- MnCoZnGe [I-4m2]: r2SCAN density 8.04 g/cm³, cohesive energy 3.34 eV/atom, states at Fermi level 0.274 per eV per atom
- ilmenite CdTiO₃: r2SCAN density 5.85 g/cm³, cohesive energy 5.40 eV/atom [observed: density = 5.8 g/cm³ (ilmenite)]
- Ca3Ir8B6 [Fmmm]: r2SCAN density 12.37 g/cm³, cohesive energy 6.61 eV/atom, states at Fermi level 0.19 per eV per atom
- orthorhombic KReO₄ [Cmcm, orthorhombic]: r2SCAN density 4.27 g/cm³, cohesive energy 5.30 eV/atom [observed: KReO4 (tetragonal, I41/a): density = 4.68 g/cm³]
- FePd2Pt [P4/mmm]: r2SCAN density 13.29 g/cm³, energy above competing phases 3 meV/atom, cohesive energy 4.85 eV/atom, states at Fermi level 0.62 per eV per atom
- monoclinic LiBePO₄ [Pc, monoclinic]: r2SCAN density 2.69 g/cm³, energy above competing phases 8 meV/atom, cohesive energy 5.57 eV/atom
- trigonal YGeI [P-3m1, trigonal]: r²SCAN+rVV10 density 5.43 g/cm³, energy above competing phases 85 meV/atom, cohesive energy 4.41 eV/atom, states at Fermi level 0.33 per eV per atom
- tetragonal ThSnOS₂ [P4/nmm, tetragonal]: r²SCAN+rVV10 density 6.91 g/cm³, energy above competing phases 47 meV/atom, cohesive energy 5.97 eV/atom